First-principles data

PBEsol predicts that monoclinic nickel tantalate (NiTa2O6) in C2/m, #12 has a density of 8.035 g/cm³, a mean distance to the nearest neighbour of 1.877 Å, a lattice constant a of 9.769 Å, a lattice constant b of 3.723 Å, a lattice constant c of 6.495 Å and a β of the conventional cell of 115.3 °.

r²SCAN predicts that tetragonal CoRhPt4Al6 in I4/mmm, #139 has a density of 11.06 g/cm³, a mean distance to the nearest neighbour of 2.548 Å, a lattice constant a of 4.061 Å, a lattice constant c of 20.11 Å and a mean distance from the Co site to its 8 nearest neighbours of 2.528 Å.

r²SCAN gives hexagonal CsYTe2 in P63/mmc, #194 a density of 4.980 g/cm³, a mean distance to the nearest neighbour of 3.292 Å, a lattice constant a of 4.540 Å, a lattice constant c of 17.82 Å and a mean distance from the Y site to its 6 nearest neighbours of 3.120 Å.

r²SCAN gives tetragonal ordered LiIn0.5Ga0.5S2 in I-4, #82 a density of 3.170 g/cm³, a mean distance to the nearest neighbour of 2.346 Å, a lattice constant a of 5.640 Å, a lattice constant c of 10.76 Å and a mean distance from the Li site to its 4 nearest neighbours of 2.436 Å.